Computed values

Calculations on a neutral Si-site vacancy (V_Si) in ordered Sn0.5Si0.5O2 (Cmmm) (24-atom supercell, elemental reference states) with MACE-MPA-0 (machine-learned potential) yield a formation enthalpy of 12.88 eV.
Calculations on a neutral Sb-site vacancy (V_Sb) in ScGe2SbTe5 (P3m1) (36-atom supercell, elemental reference states) with r²SCAN+rVV10 (remark: doubtful: it includes the strain energy of another functional's geometry) yield a formation enthalpy of 1.26 eV.
Calculations on a neutral O interstitial in LaAlO3 (I4/mcm) (40-atom cell, from the pure elements) with SevenNet-0 (machine-learned potential) yield a formation enthalpy of 2.20 eV.
With PBE, we obtain for neutral As on the Sb site (As_Sb) in ordered AlP0.25As0.5Sb0.25 (P-42m) (64-atom supercell, elemental reference states) a formation enthalpy of -0.90 eV.
With PBE+D3(BJ), we obtain for neutral W on the Mo site (W_Mo) (next to 3 S and 3 Se) in ordered W0.5Mo0.5S0.75Se1.25 (P3m1) (36-atom supercell, elemental reference states) a formation enthalpy of 0.26 eV.
With PBEsol, we obtain for neutral Ge on the Si site (Ge_Si) in ordered Ge0.5Si0.5O2 (C222_1) (24-atom supercell, elemental reference states) a formation enthalpy of 3.55 eV.
With PBE, we obtain for a neutral Ga vacancy in In2GaAlSb4 (R3m) (32-atom cell, from the pure elements) (remark: doubtful: it includes the strain energy of another functional's geometry) a formation enthalpy of 1.45 eV.
Calculations on a neutral C-site vacancy (V_C) in Nb2CAs MAX phase (P6_3/mmc) (32-atom supercell, elemental reference states) with PBEsol yield a formation enthalpy of 1.87 eV.
With rVV10, we obtain for a neutral O interstitial (O_i) in 2H graphite (carbon) (48-atom supercell, elemental reference states) a formation enthalpy of 1.61 eV.
With PET-OMat-S (machine-learned potential), we obtain for a neutral native As interstitial (As_i) in ordered GaP0.5As0.5 (P3m1) (36-atom supercell, elemental reference states) a formation enthalpy of 3.27 eV.
Calculations on a neutral N-site vacancy (V_N) (next to 6 Zr) in ordered Hf0.5Zr0.5N (P-3m1) (36-atom supercell, elemental reference states) with MACE-MPA-0 (machine-learned potential) yield a formation enthalpy of 2.90 eV.
Calculations on a neutral O vacancy (next to 4 Mg and 2 Zn) in Mg4ZnO5 (I4/m) (40-atom cell, from the pure elements) with PW91 (remark: doubtful: it includes the strain energy of another functional's geometry) yield a formation enthalpy of 5.81 eV.
Calculations on a neutral Ti-site vacancy (V_Ti) in TiN (titanium nitride) (I4/mmm) (N-rich chemical potentials, 32 atoms per supercell, biaxial ε_∥ = -1% in (001)) with PET-OMat-S (machine-learned potential) yield a formation enthalpy of -0.40 eV.
Calculations on a neutral H interstitial (H_i) in PdSeS (P2_1/c) (24-atom supercell, elemental reference states) with rVV10 yield a formation enthalpy of 0.60 eV.
With SevenNet-l3i5 (machine-learned potential), we obtain for neutral S on the Se site (S_Se) in ordered Cd0.5Hg0.5S0.5Se0.5 (R3m) (28-atom supercell, elemental reference states) a formation enthalpy of 0.00 eV.
Calculations on neutral S on the Hg site (S_Hg) (site 2 of 3) in Cd3Hg3SSe5 (P3m1) (36-atom supercell, elemental reference states) with LDA (remark: doubtful: it includes the strain energy of another functional's geometry) yield a formation enthalpy of 1.93 eV.